crystal & symmetry & method & volume per atom [A^3/atom] \\
\hline
orthorhombic NiPd$_2$S$_2$ & Ibam & r²SCAN & 14.5 \\